When the reaction Hf(MeCp)2Me(OMe) → Hf(MeCp)2(OMe)* + Me* (Hf(MeCp)2Me(OMe) = methoxo(methyl)bis(methylcyclopentadienyl)hafnium) on Ru(0001), with a full layer of H in fcc hollows (1.01 nm² cell) is calculated with r2SCAN+rVV10 (remark: not checked against measurements), the reaction energy from the separated reactants to the adsorbed products is -0.33 eV.

We ran transition-state theory on rev-vdW-DF2//r2SCAN+rVV10 on the reaction Hf(NMe2)4 → C8H23HfN4* + H* (by C-H scission; Hf(NMe2)4 = tetrakis(dimethylamido)hafnium) at a full inhibitor layer of aniline (bound by aniline → C6H6N* + ½ H2; 3.7 per nm²), less one molecule per cell, on clean Cu(110) (1.08 nm² periodic slab, gas held at 10 Pa) (remark: not checked against measurements; assumes that the H is carried off; with estimated vibrations) and found that its log10 of the net rate per site in s⁻¹ at 150 °C, for this reaction in the absence of competing ones is -0.1, its log10 of the net rate per site in s⁻¹ at 250 °C, for this reaction in the absence of competing ones is -1.2 and its log10 of the net rate per site in s⁻¹ at 350 °C, for this reaction in the absence of competing ones is -1.8.

We ran transition-state theory on ωB97M-V//r2SCAN+rVV10 on Mo(CO)6 adsorbed on a full inhibitor layer of (dimethylamino)dimethyl(octyl)silane (bound by SiMe2(nOct)(NMe2) + H* → SiC10H23* + C2H7N; 2.8 per nm²), less one molecule per cell, on a-SiO2 (4.1 OH/nm²) (1.45 nm² periodic slab, gas held at 10 Pa) (remark: not checked against measurements; a better pose may have been missed; one patch of a glass that a learned potential made; the reference layer relaxed to a lower form; the slab has a lower form; with estimated vibrations) and found that its common logarithm of the fraction of sites occupied by the intact molecule at equilibrium at 250 °C, disregarding reactions is -7.8.

We ran ωB97M-V//r2SCAN+rVV10 on the reaction O-H* + HfCp(OMe)3 → O-Hf(OMe)3* + CpH (HfCp(OMe)3 = (cyclopentadienyl)trimethoxohafnium) at a full inhibitor layer of butanethiol (bound by BuSH + OH* → C4H9S* + H2O; 3.3 per nm²), less one molecule per cell, on a-HfO2 (6.7 OH/nm²) (lateral cell area: 1.19 nm²) (remark: not checked against measurements; one patch of a glass that a learned potential made) and found that its TS energy relative to separated reactants is -0.15 eV, its activation energy Ea referenced to the adsorbed state is 1.59 eV, its ΔE‡ shift of the TS level by the inhibitor (inhibited − uninhibited, best site on each) is 1.36 eV, its reaction energy from the separated reactants to the adsorbed products is -1.09 eV and its ΔE_rxn (separated reactants → separated products) is -0.61 eV.

We ran transition-state theory on r2SCAN+rVV10 on the reaction Co(CO)2* + H2 → CoH(CO)2* + H* (with that H on an atom that held the fragment) on TiN(111), with a full layer of O in the places of the next N, and H on one O in three, carrying the product of O-H* + CoCp(CO)2 → O-Co(CO)2* + CpH (0.93 nm² cell, gas at 10 Pa) (remark: not checked against measurements; includes a rearrangement of the surface; the precursor's own reaction is doubtful; the product can fall back, so it assumes a further step that takes 1 s; with estimated vibrations) and found that its log10 of the net rate per site in s⁻¹ at 150 °C, for this reaction in the absence of competing ones is -16.3, its log10 of the net rate per site in s⁻¹ at 250 °C, for this reaction in the absence of competing ones is -15.4, its log10 of the net rate per site in s⁻¹ at 350 °C, for this reaction in the absence of competing ones is -14.7 and its log10 of the net rate per site in s⁻¹ at 450 °C, for this reaction in the absence of competing ones is -14.3.

When the reaction Cl* + Hf(NEtMe)4 → NEtMe* + HfCl(NEtMe)3 (Hf(NEtMe)4 = tetrakis(ethylmethylamido)hafnium) on Cl/NH-terminated β-Si3N4(0001) (6.0 Cl nm⁻², 6.0 NH nm⁻²) (1.50 nm² periodic slab, gas held at 10 Pa) is calculated with transition-state theory on HSE06-D3(BJ)//r2SCAN+rVV10 (remark: r2SCAN+rVV10 missed its lab check on sticking probabilities), the log10 of the net rate per site in s⁻¹ at 150 °C, for this reaction in the absence of competing ones is -28.6, the log10 of the net rate per site in s⁻¹ at 250 °C, for this reaction in the absence of competing ones is -24.4, the log10 of the net rate per site in s⁻¹ at 350 °C, for this reaction in the absence of competing ones is -21.5 and the log10 of the net rate per site in s⁻¹ at 450 °C, for this reaction in the absence of competing ones is -19.4.

When HfCl4 adsorbed on a full inhibitor layer of aniline (bound by aniline → C6H6N* + ½ H2; 3.5 per nm²) on (2×1)-O/W(110) with 1/2 ML of O at 3-fold sites (lateral cell area: 1.70 nm²) is calculated with transition-state theory on optB88-vdW//r2SCAN+rVV10 (remark: not checked against measurements; with estimated vibrations), the log10 of the rate constant for non-dissociative desorption in s⁻¹ at 150 °C is 11.9 and the log10 of the rate constant for non-dissociative desorption in s⁻¹ at 250 °C is 12.8.

We ran transition-state theory on HSE06-D3(BJ)//r2SCAN+rVV10 on the reaction C4H9S* → C4H8 + SH* at a full inhibitor layer of butanethiol (bound by BuSH + OH* → C4H9S* + H2O; 5.7 per nm²) on Co native oxide surface model: wurtzite CoO(0001), 5.7 OH/nm², all bridging (lateral cell area: 1.40 nm²) (remark: r2SCAN+rVV10 missed its lab check on layers' densities and losses; a lower path may exist; a structure isn't fully relaxed) and found that its Arrhenius activation energy for the forward reaction (250 °C) is 2.42 eV, its lg(k_forward/s⁻¹) at 250 °C is -9.6 and its decadic logarithm of the reverse reaction rate constant, k in s⁻¹, at 250 °C is -3.0.

When MoCl5 adsorbed on a full inhibitor layer of aniline (bound by aniline + OH* → C6H6N* + H2O; 4.9 per nm²), less one molecule per cell, on hydroxylated wurtzite ZnO(0001), with 5.6 bridging OH per nm² (1.44 nm² cell) is calculated with transition-state theory on optB88-vdW//r2SCAN+rVV10 (remark: not checked against measurements; the adsorbed precursor is ionized, so this holds only at about one per cell; the polar slab has an unscreened field; with estimated vibrations), the Arrhenius activation energy for molecular desorption (400 °C) is 0.96 eV, the log10 of the rate constant for non-dissociative desorption in s⁻¹ at 250 °C is 7.2, the log10 of the rate constant for non-dissociative desorption in s⁻¹ at 400 °C is 9.3 and the log10 of the rate constant for non-dissociative desorption in s⁻¹ at 550 °C is 10.6.

When tricarbonyl(trimethylenemethane)ruthenium adsorbed on a full inhibitor layer of pyridine (bound by pyridine → pyridine*; 1.9 per nm²) on disordered RuO2 layer on Ru(0001), with 3.8 OH per nm² (a model of ruthenium's native oxide) (1.57 nm² periodic slab, gas held at 10 Pa) is calculated with transition-state theory on optB88-vdW//r2SCAN+rVV10 (remark: not checked against measurements; its electronic state is in doubt; one patch of a glass that a learned potential made; the reference layer relaxed to a lower form; with estimated vibrations), the common logarithm of the fraction of sites occupied by the intact molecule at equilibrium at 250 °C, disregarding reactions is -2.9.

We ran transition-state theory on optB88-vdW//r2SCAN+rVV10 on the reaction Ru(chd)(CO)2* + H2 → RuH(CO)2(chd·H)* (and then RuC8H10O2 leaves to the gas) on amorphous Al2O3 surface with 7.2 OH per nm², after dissociative adsorption Ru(chd)(CO)3 → Ru(chd)(CO)2* + CO (1.11 nm² periodic slab, gas held at 10 Pa) (remark: not checked against measurements; an upper limit; one patch of a glass that a learned potential made; the path runs on past a lower product; the saddle covers only part of the step; the saddle may be that of another motion; the slab has a lower form; with estimated vibrations) and found that its log10 of the net rate per site in s⁻¹ at 150 °C, for this reaction in the absence of competing ones is -12.1, its log10 of the net rate per site in s⁻¹ at 250 °C, for this reaction in the absence of competing ones is -8.2, its log10 of the net rate per site in s⁻¹ at 350 °C, for this reaction in the absence of competing ones is -5.7 and its log10 of the net rate per site in s⁻¹ at 450 °C, for this reaction in the absence of competing ones is -3.9.

We ran transition-state theory on HSE06-D3(BJ)//r2SCAN+rVV10 on H2 adsorbed on amorphous WO3 with 4.1 OH per nm² (a model of tungsten's native oxide), carrying the product of O-H* + Mo(cht)(CO)3 → O-Mo(CO)3(cht·H)* (1.46 nm² periodic slab, gas held at 10 Pa) (remark: not checked against measurements; one patch of a glass that a learned potential made; the precursor's own reaction is doubtful) and found that its common logarithm of the fraction of sites occupied by the intact molecule at equilibrium at 250 °C, disregarding reactions is -6.9.

When the reaction C2H5O* → C2H4 + OH* at a full inhibitor layer of ethanol (bound by EtOH → C2H5O* + ½ H2; 5.9 per nm²) on clean Mo(110) (lateral cell area: 1.54 nm²) is calculated with transition-state theory on r2SCAN+rVV10 (remark: this method missed its lab check on layers' densities and losses; the loss may only thin the layer; the reference surface relaxed to a lower form; with estimated vibrations), the log10 of the net rate per site in s⁻¹ at 150 °C, for this reaction in the absence of competing ones is -7.4, the log10 of the net rate per site in s⁻¹ at 250 °C, for this reaction in the absence of competing ones is -3.1, the log10 of the net rate per site in s⁻¹ at 350 °C, for this reaction in the absence of competing ones is -0.3 and the log10 of the net rate per site in s⁻¹ at 450 °C, for this reaction in the absence of competing ones is 1.6.

We ran r2SCAN+rVV10 on the reaction Mo(NtBu)2(NMe2)2 → MoC12H30N4(H)* (in which the surface's Si-H bond parts, with what it took from the surface in brackets; Mo(NtBu)2(NMe2)2 = bis(tert-butylimido)bis(dimethylamido)molybdenum) on Si(100)-(2×1):H with one H per dimer atom (lateral cell area: 2.36 nm²) (remark: not checked against measurements) and found that its reaction energy from the separated reactants to the adsorbed products is -0.42 eV.